Computed values

| crystal | space group | system | functional | result |
|---|---|---|---|---|
| barium scandium technetium oxide (Ba4Sc3TcO12) | P4/mmm, tetragonal | - | DFT-r2SCAN | ΔE_f -3.1 eV per atom |
| Li-Al compound Li8Al | I4/mmm, tetragonal | (100) facet | DFT-r2SCAN | electron work function 2.9 eV |
| AgB3O5 | P212121, orthorhombic | - | DD-r2SCANH with spin-orbit coupling | smallest vertical gap relative to the band gap E_g, both from DD-r2SCANH 0.00 eV |
| barium lutetium sulfide (BaLu2S4) | Pnma, orthorhombic | - | DFT-HSE06 | computed band gap E_g 2.6 eV |
| barium copper oxide (BaCu2O4) | P4/mbm, tetragonal | - | r2SCAN+U | ΔE_f -1.4 eV per atom |
| aluminum protactinium sulfide (AlPaS4) | I41/amd, tetragonal | - | DFT-r2SCAN | mass per unit volume 4.49 g/cm^3; energy relative to competing phases 49 meV/atom; energy of cohesion 5.13 eV per atom |
| Zr7MoB16 | P6/mmm | - | DFT-r2SCAN | shear modulus 224 GPa; Young's modulus of elasticity 518 GPa |
| thallium strontium oxide (Tl2SrO2) | R-3m, rhombohedral | - | DFT-HSE06 | computed band gap E_g 2.4 eV |